Simulation summary

## α-Al2O3 in R-3c, C on O's site next to N on O's site, charge 0, spin 1/2, about C1 symmetry, nucleus: Al with 5 O at 1.86 to 2.02 Å and 1 C at 1.94 Å, 1.94 Å from the atom with the most spin
DD-PBE0 on HSE06 geometries results
remark: the isotropic part lacks core polarization
isotropic ²⁷Al hyperfine coupling a: -30.5 MHz
axial ²⁷Al hyperfine coupling b (A∥ = a + 2b): 1.58 MHz